| Crystal | Space group | Case | Method | Remark | Result |
|---|---|---|---|---|---|
| BiSbTe3 | P2/m, #10 | two-dimensional crystal, 1 layer | HSE06@PBE | - | ionization potential (IP) 5.2 eV |
| SnBiSbTe4 | R3m | - | revTPSS | doubtful: the gap is so narrow that the bands may be inverted | electron effective mass 0.11 mₑ |
| InGaSe2 | R3m | - | DFT (LDA) | - | atomic volume 26 Å3/atom |
| ordered Sc0.6In0.4N | C2/m, #12 | (100) surface plane, 18.7 Å film | DFT-PBE | - | surface energy σ 2.1 J/m^2 |
| W2SeTe3 | Pm | sheet, 3 layers | vdW-DF-cx | - | DOS near E_F (about ±0.2 eV) 0.202 states/eV per atom |
| HfMoP | P-62m, #189 | (10-10) surface plane, 18.0 Å film | DFT-PBE | - | ⟨d_NN⟩ 2.567 Å; slab thickness between the outermost nuclei 16.47 Å; shortest interatomic distance d_min 2.417 Å |
| Ag3Pd | I4/mmm, #139 | (100) surface plane, 10.3 Å film | DFT-PBE | - | work function 4.5 eV |
| ordered In0.5Ga0.5N | Pmc21, #26 | neutral Ga vacancy, 32-atom cell | DFT-PBE | - | average outward displacement of the defect's nearest neighbors 0.273 Å; maximum host-atom displacement 0.319 Å |
| Al2Sn | P6222, #180 | (0001) surface plane, 13.0 Å film | r²SCAN+SOC | - | work function 4.0 eV |
| ordered W0.8Mo0.2 | Fmmm, #69 | - | DFT-PBE | - | DOS near E_F (about ±0.2 eV) 0.499 states/eV per atom |
| ilmenite KO3Sb | - | (10-11) surface plane, 18.2 Å film | r²SCAN+D3(BJ) | - | computed min. direct gap 3.206 eV |
| ordered Na0.5Li0.5NbO3 | R3, #146 | - | RPBE | doubtful: this method may have relaxed the cell to another structure than the given one | E_form -2.4 eV atom⁻¹ |